Computed values

NaZnP (space group P2_13) was studied in r2SCAN+rVV10, for one domain at 0 K, where its absolute c-axis piezoelectric strain coefficient d33 equals 0.0 pC/N.